Calculated properties

crystal & space group & system & method & remark & result \\
\hline
nitrogen-doped polar orthorhombic ZrO$_{2}$ (space group Pca2_1), N on 3.12% of anion sites, compensating V_O on 1.56% of O sites & - & Zr$_{32}$O$_{61}$N$_{2}$ supercell, 0% biaxial strain in the (111) film plane & LDA & not checked against measurements & one third of the trace of the static dielectric tensor at fixed strain 24.6; out-of-plane static dielectric constant at fixed strain 25.0; one third of the trace of the optical dielectric tensor 5.59; ε$_{a}$ at fixed strain (static, long axis) 21.4; κ along b (static, fixed strain) 26.1; polar-axis (c) static dielectric constant, strain-clamped 26.4 \\
an interstitial O2 molecule in amorphous In-Ga-Zn oxide (In:Ga:Zn = 10:1:1) & - & charge 0, as a triplet O2 molecule, with O bonded to Zn at 2.49 Å, and O bonded to no metal & r2SCAN & a learned potential made the glass & internuclear separation of the bonded O–O pair 1.207 angstrom; highest harmonic vibrational frequency of the defect atoms (host fixed) 1552 cm⁻¹; mean Bader atomic charge Q$_{B}$ of the specified O atoms -0.07 e \\
N on O's site in amorphous InGaZnO4 & - & at an O site originally bonded to Ga at 2.02 Å, In at 2.11 Å, In at 2.16 Å, In at 2.29 Å & DD-PBE0 & a learned potential made the glass; not checked against measurements, and a related check on crystals missed; one site in one model; includes a lasting rearrangement of the glass & (−/+) thermodynamic transition level below the conduction band edge 1.35 eV; (−/+) thermodynamic transition level above the valence band edge 2.24 eV \\
O$_{2}$ on the Sc/Si-terminated ScSi(010) surface (c < a < b setting) & - & - & r2SCAN+rVV10//rev-vdW-DF2 & the same calculation in rev-vdW-DF2 missed its lab check; the program warned about an electronic state & ΔE$_{ads}$ (negative for stable adsorption) -3.98 eV; E$_{f}$ (vs. H$_{2}$O(g), H$_{2}$(g)) 0.99 eV \\
2H-MoS$_{2}$ & P6$_{3}$/mmc, No. 194 & point defect $\mathrm{Li_{Mo}}$ & r2SCAN+rVV10 with HSE06 band edges & a lower state may be missing & zero-phonon line for hole capture in charge state -2 0.95 eV; Franck–Condon shift for hole capture at charge -2 0.06 eV; 300 K emission peak width (FWHM) for capture of a VBM hole by the -2 charge state 0.13 eV \\
organosilicate glass (SiCOH) with CH2 as a quarter of its bridges (modelled as Si32C16O48H32) & - & reaction Si-C + NH3 → Si-NH2 + H-C of one molecule with one Si-C bond, at one 1.87 Å bond picked as typical, with the attacked Si bonded to 2 O and 2 C, and the leaving C to 2 H and 2 Si at angles of 109°, 110° and 111° to the bond & r2SCAN+rVV10 & not checked against measurements; the glass is a bond-switching model & pre-reaction complex (PRC) formation energy from the free gas molecule and the empty glass host -0.42 eV \\
the aqueous cleavage of the Si-N bond of Si(NH2)2(OH)-NHSiH3 (a cluster model of silicon nitride) by NH3 & - & 3 further explicit waters, etchant at 1 mol/L, associative path & ωB97M-V/SMD//B3LYP-D4 & this method missed its lab check; the change with temperature is unreliable; ωB97M-V's Si-N barriers are far below those from measured etch rates & Gibbs free energy barrier at 80 °C (largest rise from the reactants or any preceding minimum) 104.2 kJ mol⁻¹; log10 of the pseudo-first-order Eyring rate constant per bond in s⁻¹ at 80 °C and 1 mol/L etchant -2.5 \\
cyclic adsorbate cyclo[CCH$_{2}$CH$_{2}$CHCHCH$_{2}$CHCH] on a Rh(211) slab & - & - & RPBE//rev-vdW-DF2 & the same calculation in rev-vdW-DF2 missed its lab check & E$_{f}$ (vs. CH$_{4}$(g), H$_{2}$(g)) 8.87 eV \\
amorphous SiO$_{2}$ structure of typical density obtained via bond-switching moves & - & reaction Si-O + H2O → Si-OH + H-O of one molecule with one Si-O bond, at the TS for cleavage of one typical Si–O bond (length 1.62 Å, Si–O–Si angle 157°, Si center bound to 4 O, departing O to 2 Si) & r2SCAN+rVV10 & the glass is a bond-switching model & net charge on the attacked Si by Bader partitioning 3.27 e; q$_{Bader}$(leaving O) -1.55 e; q$_{Bader}$(O of the molecule) -1.42 e; q$_{Bader}$(transferred H) 0.68 e \\
clean Si$_{0.5}$Ge$_{0.5}$(001)-(2×1) with a$_{in}$-plane = a_Si (ε = −2.0%) & - & reaction AsH3(g) → AsH2* + H* (dissociative adsorption) at the two atoms of one dimer (bare Si and bare Si), lateral cell area of 2.36 nm² & transition-state theory on HSE06-D3(BJ)//r2SCAN+rVV10 & r2SCAN+rVV10 missed its lab check on barriers; one random arrangement of the alloy & log10 of the rate in s⁻¹ per unoccupied site for gas-phase reactant at 1 Torr crossing the barrier at 800 °C 4.4; log10 of the rate in s⁻¹ per unoccupied site for gas-phase reactant at 1 Torr crossing the barrier at 1000 °C 4.1; log10 of the rate coefficient in s⁻¹ for crossing the barrier out of the adsorbed state at 400 °C 6.8; log10 of the rate coefficient in s⁻¹ for crossing the barrier out of the adsorbed state at 600 °C 8.1; log10 of the rate coefficient in s⁻¹ for crossing the barrier out of the adsorbed state at 800 °C 9.0; log10 of the rate coefficient in s⁻¹ for crossing the barrier out of the adsorbed state at 1000 °C 9.5 \\
hydroxylated monoclinic ZrO2(-111), with 4.5 bridging OH per nm² & - & tricarbonyl(1,3-cyclohexadiene)ruthenium adsorbed, 1.33 nm² cell & optB88-vdW//r2SCAN+rVV10 & not checked against measurements & non-dissociative adsorption energy (negative if bound) -0.90 eV \\
bare (001) surface of C54-TiSi$_{2}$ & - & O atom (bonded to H and C, and to Ti of the surface) of intact adsorbed EtCOOH, adsorbed at a surface density of 0.64 × 10¹⁴ per cm² & r2SCAN ΔSCF on r2SCAN+rVV10 geometries & its lab check passed, but had no case like this; the thin slab distorts; the surface is metastable, as it has a lower form; a bond of the surface opens & binding energy E$_{b}$ of the oxygen 1s level with respect to the Fermi energy after calibration to one experimental line 533.86 eV \\
clean monoclinic HfO$_{2}$(001) slab & - & reacted H2S (split into SH (on Hf) and H (on O)), adsorbed at a surface density of 0.95 × 10¹⁴ per cm² & r2SCAN on r2SCAN+rVV10 geometries & the surface is metastable, as it has a lower form; other products may be lower & ΔVL on adsorption with respect to the adsorbate-free substrate 0.11 eV \\
gas-phase dissociative ionization e⁻ + Fe(CO)4(NCMe) → Fe(CO)4 + MeCN⁺ + 2 e⁻ & - & NCMe: acetonitrile & r2SCAN-D4//ωB97X-D3(BJ) & not checked against measurements; the double hybrid and the other functionals disagree; a ground state's spin is unsure & 0 K thermochemical limit for the reaction 12.83 eV \\
elementary step Al(CH$_{3}$O)(CH$_{3}$)$_{2}$* + * → Al(CH$_{3}$)$_{2}$* + CH$_{3}$O* on Al-terminated Al$_{3}$Ta(110) & - & - & RPBE//rev-vdW-DF2 & - & forward barrier E$_{a}$,fwd, referenced to the adsorbed reactant 0.73 eV; saddle-point energy with respect to the gaseous reactant -0.26 eV \\
Si & - & ($\mathrm{V_{Si}}$–$\mathrm{B_{Si}}$) defect complex, total magnetic moment 1 μB for q = 0 and 2 μB for q = -1 & HISS & the spin is unsure; such values missed their lab check & E$_{em}$^vert (e⁻ capture, initial q = 0) 0.22 eV; vertical photoionization energy for electron emission from charge state -1 0.67 eV; vertical transition energy for radiative hole capture, initial charge state -1 0.75 eV; vertical photoionization energy for hole emission from charge state 0 1.20 eV \\
perovskite BaTiO3 with 1 Ba for Ti and 1 O vacancy in 8 formula units & - & lowest arrangement found, stress-free, space group Cm, pseudocubic axes a ≤ b ≤ c & PBEsol & the same calculation in PBEsol on the r2SCAN+rVV10 structure missed its lab check & aa component of the electronic dielectric tensor 4.94; high-frequency relative permittivity ε$_{∞}$ in the b direction 4.94; optical dielectric constant along the c axis 4.63 \\
the first transition state in the aqueous cleavage of the Si-N bond of Si(NH2)2-NH in the ring Si(NH2)2NH(SiH2NH) (a cluster model of silicon nitride) by water (helped by H3PO4) & - & 3 further explicit waters, etchant at 1 mol/L, associative path; at this point: Si-O forms & B3LYP-D4/C-PCM & - & r(Si–N_leaving) 1.732 angstrom; imaginary frequency magnitude 91 cm⁻¹; length of the forming Si–O bond 2.517 angstrom; entering group–reaction centre–leaving group angle 85 ° \\
gas-phase dissociative ionization e⁻ + HfCl3(StBu) → HfCl2(StBu)⁺ (rearranged) + Cl + 2 e⁻ & - & - & PBE0-D3(BJ)//ωB97X-D3(BJ) & not checked against measurements & 0 K thermochemical limit for the reaction 11.59 eV \\
a Si dangling bond (backed by two Si and one O) near the interface of HfO2/SiO2 on Si(001) & - & 0.6 Å into the Si from interface 1, the upper (001) face of Si against SiO2, total charge 0, reaction: Si-H → bare Si + H in a nearby bond & HISS + transition-state theory with a kT/h prefactor & one path at one site in one model; the products have a lower arrangement; the same calculation in HSE06 missed its lab check & log10 k_−1 (k_−1 in s⁻¹, reverse step, ZPE-corrected) at 125 °C 4.3; log10 k_−1 (k_−1 in s⁻¹, reverse step, ZPE-corrected) at 400 °C 8.1 \\
clean TiN (100) facet & - & reaction [C4H9O3P]H* + Ru(EtCp)(dmpd) → [C4H9O3P]Ru(EtCp)* + Hdmpd (Ru(EtCp)(dmpd) = (2,4-dimethylpentadienyl)(ethylcyclopentadienyl)ruthenium) at a full inhibitor layer of butylphosphonic acid (bound by BuPO3H2 → PC4H10O3* + ½ H2; 5.6 per nm²), slab cell with a surface area of 1.78 nm² & optB88-vdW//r2SCAN+rVV10 & not checked against measurements; from a constrained structure, not a true saddle & E$_{TS}$ − E(separated reactants) 8.20 eV \\
I2 adsorbed on Si-terminated CoSi2(111) & - & - & rev-vdW-DF2 & some starts fell apart, so it may be short-lived & ΔZPVE on adsorption 0.01 eV; adsorbate net charge from Bader charge analysis -0.36 e; Δφ on adsorption at 1.12 nm² per adsorbate 0.77 eV; highest harmonic vibrational frequency of the adsorbate 120 cm⁻¹ \\
the reaction CC(O)CCO* → 2 CCO* on Mo(321) & - & - & rev-vdW-DF2 & - & length of the breaking C-C bond at the TS 1.94 angstrom; magnitude of the TS imaginary frequency with the slab atoms held fixed 388 cm⁻¹; net adsorbate charge at the transition state from Bader analysis -2.74 e; ZPVE correction to the forward barrier height -0.08 eV \\
wurtzite AlN co-doped with Mg (8.33% of cation sites) and Si (8.33% of cation sites) & - & (0001) film, equibiaxial strain +3%, one SQS realization, cell contents Al$_{40}$Mg$_{4}$Si$_{4}$N$_{48}$ & LDA & not checked against measurements & κ$_{⊥}$ (static, perpendicular to c, fixed strain) 8.88; ε$_{zz}$ (static, z ∥ c) at constant strain 10.50 \\
reaction Al(CH3)2(Cp)* → Al(CH3)2* + (Cp)* on Al/Sc-terminated Al3Sc(111) & - & - & rev-vdW-DF2 & this method puts whole depositions too far uphill & reaction energy for separately adsorbed reactants and products -1.03 eV \\
gaseous Me2SO & - & name: dimethyl sulfoxide & ωB97M-V without VV10//ωB97X-D3(BJ) & not checked against measurements & static isotropic electronic polarizability α$_{iso}$ 7.86 Å^3 \\
neutral Ge atom interacting with a neutral Au atom in vacuum & - & lowest-energy state found, with respect to the isolated atoms & scalar-relativistic ωB97M-V & not checked against measurements & interaction energy ΔE$_{int}$ at 0.8 Å 527.9 eV; interaction energy ΔE$_{int}$ at 0.9 Å 326.1 eV; interaction energy ΔE$_{int}$ at 1 Å 205.1 eV; interaction energy ΔE$_{int}$ at 1.1 Å 128.3 eV; interaction energy ΔE$_{int}$ at 1.2 Å 80.04 eV; interaction energy ΔE$_{int}$ at 1.3 Å 49.50 eV \\
4H-SiC & - & point defect $\mathrm{Ba_{Si}}$, 4H structure, k site of the Si sublattice, defect charge -2, 1e20 defects per cm³, phonon-carrier scattering excluded & r2SCAN + T-matrix and Boltzmann transport & this method missed its lab check on dopants that give free carriers & average phonon-defect relaxation rate 1/τ at 2 THz, mass mismatch only 1.5 ns⁻¹; average phonon-defect relaxation rate 1/τ at 3 THz, mass mismatch only 13 ns⁻¹; average phonon-defect relaxation rate 1/τ at 4 THz, mass mismatch only 110 ns⁻¹; average phonon-defect relaxation rate 1/τ at 6 THz, mass mismatch only 240 ns⁻¹; average phonon-defect relaxation rate 1/τ at 8 THz, mass mismatch only 71 ns⁻¹; average phonon-defect relaxation rate 1/τ at 12 THz, mass mismatch only 65 ns⁻¹ \\
gas-phase conversion of GaF$_{3}$ to GaClF$_{2}$ via protonolysis by HCl with release of HF & - & - & PW6B95-D3(BJ)//ωB97X-D3(BJ) & the same calculation in ωB97M-V missed its lab check on activation energies & enthalpy of the singlet transition state relative to the separated reactants at 298 K -33.6 kJ mol⁻¹ \\
non-crystalline In–Ga–Zn oxide with [In]:[Ga]:[Zn] = 3:1:2 & - & O atom (bonded to 3 In and 1 Zn at 2.01 to 2.19 Å), non-defective cell, melt-quench realization 5 & LAK on r2SCAN geometries & such values missed their lab check; a learned potential made the glass; the sign means little, as η is near 1 & ¹⁷O QCC (C_Q) 2.19 MHz \\
clean α-Al$_{2}$O$_{3}$(0001) & - & S atom (bonded to 2 C) of intact adsorbed thiophene, adsorbed at a surface density of 0.73 × 10¹⁴ per cm² & r2SCAN on r2SCAN+rVV10 geometries & - & Bader charge on S in the ground state 0.36 e; final-state partial charge on S from Bader analysis, including the charge of the core hole 0.09 e; ΔN$_{Bader}$ of the adsorbate (core-hole state minus ground state, overestimates charge transfer) 0.12 \\
C2/m β-Ga$_{2}$O$_{3}$ with 2.5% Sb substitution on the Ga sublattice (9.5×10²⁰ dopants/cm³) & - & neutral dopant in a periodic supercell, site coordinated by 6 O, undoped r2SCAN lattice parameters, C$_{s}$ site symmetry, without SOC & r2SCAN & not checked against measurements & calculated centre of gravity of the impurity band in the band gap above the top of the valence band 2.26 eV; calculated in-gap impurity band minimum (energy above the VBM) 2.06 eV; calculated in-gap impurity band top (VBM = 0) 2.31 eV; in-gap impurity band filling 100 %; dopant (Sb) contribution to the in-gap defect band 34 %; projection of the in-gap impurity band onto the atoms adjacent to Sb 51 % \\